First-principles data

adsorbate-free Pt (111) facet, surface Pt atom (bonded to 9 Pt, and to O of the adsorbate; 0.1 Å above the adsorbate-free surface's top heavy atom; one of 3 alike) beside reacted H2O2 (split into 2 × OH (on Pt)), 0.94 nm⁻² coverage / r2SCAN+rVV10 (remark: other products may be lower) / shortest bond length Pt-Pt 2.71 Å / longest bond length Pt-Pt 3.03 Å / bond length Pt-O (to the adsorbate) 2.07 Å